Computed values

Task: estimate the HSE06 result for La5Nb2O12 in C2/m.
Answer: mean atomic volume 15.5 Å³ per atom

Task: estimate the PBEsol result for ZrTaAg in #129.
Answer: mean atomic volume 18.6 Å³ per atom